Computed values

Compound  Symmetry  System  Functional  Result
MgCu4P2  -  (001)-oriented film, around 9 Å in thickness, indices relative to the ordered structure's axes, outermost Mg exchanged for Ca  PBEsol  average distance from each atom to its closest neighbor 2.315 Å; distance between the outermost atomic planes 7.699 Å; first-neighbor distance from a substitutional site to the film's host atoms 2.737 Å
CaPt2GaSn  P4/nmm  (101) surface, 7.9 Å film  r²SCAN  average distance from each atom to its closest neighbor 2.605 Å; film thickness t from the outermost nuclear positions 7.253 Å; smallest interatomic separation 2.454 Å
ZrNi2Si2 (100)  P4/nmm  film thickness 5.7 Å  r²SCAN  average distance from each atom to its closest neighbor 2.354 Å; film thickness t from the outermost nuclear positions 4.306 Å; smallest interatomic separation 2.214 Å
fergusonite CeNbO4 (010)  -  film thickness 16.8 Å  PBEsol  average distance from each atom to its closest neighbor 1.960 Å; film thickness t from the outermost nuclear positions 15.95 Å; smallest interatomic separation 1.823 Å
RbLiTeCl6  P312  (11-20) surface, 9.9 Å film  HSE06  average distance from each atom to its closest neighbor 2.458 Å; film thickness t from the outermost nuclear positions 11.86 Å; smallest interatomic separation 2.189 Å
TaSn2SSe5  Cm  ultrathin sheet, 2-layer stack  r²SCAN+D3(BJ)  average distance from each atom to its closest neighbor 2.592 Å; distance between the outermost atomic planes 9.554 Å; avg. interlayer spacing 6.177 Å
Ru3GeSi2 (110)  P4/mmm  film thickness 6.2 Å  r²SCAN  average distance from each atom to its closest neighbor 2.479 Å; film thickness t from the outermost nuclear positions 4.759 Å; smallest interatomic separation 2.444 Å
TaSe4 (110)  P4/mcc  film thickness 8.3 Å  r²SCAN  average distance from each atom to its closest neighbor 2.467 Å; film thickness t from the outermost nuclear positions 8.055 Å; smallest interatomic separation 2.334 Å
Sr2P2O7 (110)  C2/m  film thickness 11.4 Å  HSE06  average distance from each atom to its closest neighbor 1.693 Å; film thickness t from the outermost nuclear positions 9.438 Å; smallest interatomic separation 1.509 Å
Cs2TcBr4I2  I4/mmm  (101) surface, 12.4 Å film  r²SCAN  average distance from each atom to its closest neighbor 2.841 Å; film thickness t from the outermost nuclear positions 9.753 Å; smallest interatomic separation 2.523 Å
RuCo2Al (110)  Fm-3m  film thickness 8.2 Å  PBEsol  average distance from each atom to its closest neighbor 2.446 Å; film thickness t from the outermost nuclear positions 6.252 Å; smallest interatomic separation 2.411 Å
In4AlP2Sb3 (010)  Imm2  film thickness 6.6 Å  HSE06  average distance from each atom to its closest neighbor 2.649 Å; film thickness t from the outermost nuclear positions 5.200 Å; smallest interatomic separation 2.459 Å
BiTeCl  P63mc  ultrathin sheet, 2-layer stack  r²SCAN+D3(BJ)  average distance from each atom to its closest neighbor 2.968 Å; distance between the outermost atomic planes 9.728 Å; avg. interlayer spacing 6.365 Å
MoRuAl4 (100)  Cmmm  film thickness 9.0 Å  r²SCAN  average distance from each atom to its closest neighbor 2.600 Å; film thickness t from the outermost nuclear positions 6.976 Å; smallest interatomic separation 2.509 Å
YNbSi (001)  I4/mmm  film thickness 15.5 Å  r²SCAN  average distance from each atom to its closest neighbor 2.812 Å; film thickness t from the outermost nuclear positions 13.15 Å; smallest interatomic separation 2.748 Å
YAgCuIn (110)  F-43m  film thickness 7.1 Å  r²SCAN  average distance from each atom to its closest neighbor 2.845 Å; film thickness t from the outermost nuclear positions 5.435 Å; smallest interatomic separation 2.832 Å
Cs2MgSnTe4 (100)  I-42m  film thickness 4.5 Å  HSE06  average distance from each atom to its closest neighbor 3.025 Å; film thickness t from the outermost nuclear positions 2.812 Å; smallest interatomic separation 2.769 Å
Ti2TaGe6  C222  (001) surface, 6.7 Å film  r²SCAN  average distance from each atom to its closest neighbor 2.664 Å; film thickness t from the outermost nuclear positions 4.730 Å; smallest interatomic separation 2.586 Å
In3Te (001)  Pnma  film thickness 16.1 Å  PBEsol  average distance from each atom to its closest neighbor 3.032 Å; film thickness t from the outermost nuclear positions 14.65 Å; smallest interatomic separation 2.958 Å
MgPd5Ag4 (101)  P4/mmm  film thickness 6.2 Å  r²SCAN  average distance from each atom to its closest neighbor 2.714 Å; film thickness t from the outermost nuclear positions 5.995 Å; smallest interatomic separation 2.643 Å
YbAu3  Pmmn  (001) surface, 5.2 Å film  PBEsol  average distance from each atom to its closest neighbor 2.892 Å; film thickness t from the outermost nuclear positions 3.400 Å; smallest interatomic separation 2.889 Å
La3Pt2Si4  C2/m  (110) surface, 7.8 Å film  r²SCAN  average distance from each atom to its closest neighbor 2.566 Å; film thickness t from the outermost nuclear positions 6.199 Å; smallest interatomic separation 2.340 Å
Mn2Fe5Co (100)  I4mm  film thickness 5.9 Å  PBEsol  average distance from each atom to its closest neighbor 2.369 Å; film thickness t from the outermost nuclear positions 3.982 Å; smallest interatomic separation 2.338 Å
Hf2Co2In  -  (100)-oriented film, around 7 Å in thickness, indices relative to the ordered structure's axes, outermost Co exchanged for Ir  PBEsol  average distance from each atom to its closest neighbor 2.600 Å; distance between the outermost atomic planes 5.657 Å; first-neighbor distance from a substitutional site to the film's host atoms 2.586 Å